DFT results

[diffusion Monte Carlo on cohesion (with LDA's fixed nodes)] rhombohedral B36 C1 Mg3 Si9 (R3m, No. 160): atomisation energy per atom calculated with diffusion QMC = 5.64 eV per atom
[diffusion Monte Carlo on cohesion (with LDA's fixed nodes)] α-TeO2: atomisation energy per atom calculated with diffusion QMC = 3.49 eV per atom; vs measured: cohesive energy 3.57 eV per atom (heats of formation)
[diffusion Monte Carlo on cohesion (with LDA's fixed nodes)] hexagonal B1 N1 (P63/mmc, No. 194): atomisation energy per atom calculated with diffusion QMC = 6.85 eV per atom; vs measured: cohesive energy 6.6 eV per atom (hexagonal)
[diffusion Monte Carlo on cohesion (with LDA's fixed nodes)] elpasolite Rb2NaScF6: atomisation energy per atom calculated with diffusion QMC = 4.793 eV per atom
[diffusion Monte Carlo on cohesion (with LDA's fixed nodes)] tetragonal Li2 Se4 Si1 Sr1 (I-42m, No. 121): atomisation energy per atom calculated with diffusion QMC = 3.92 eV per atom
[diffusion Monte Carlo on cohesion (with LDA's fixed nodes)] benitoite-type KCaP3O9: atomisation energy per atom calculated with diffusion QMC = 5.34 eV per atom
[diffusion Monte Carlo on cohesion (with LDA's fixed nodes)] NaCl-type MgSe: atomisation energy per atom calculated with diffusion QMC = 3.53 eV per atom; vs measured: MgSe (phase not stated): cohesive energy 662 kJ/mol (heats of formation)